Calculations on Se substituting for Te (next to 2 Bi and 1 Sb) in a sheet of BiSbTe3 (1 in 12) with HSE06@PBE (remark: doubtful) yield an electron affinity of 4.34 eV.